monoclinic W<sub>3</sub>VS<sub>5</sub>Se<sub>3</sub> (Pm) | optB86b-vdW | DOS within ~0.4 eV of E<sub>F</sub>: 0.300 states/eV per atom
Au7Ag2In2 (C2/m), neutral Au vacancy (11-fold site), 33-atom cell | TASK | DOS within ~0.4 eV of E<sub>F</sub>: 0.276 states/eV per atom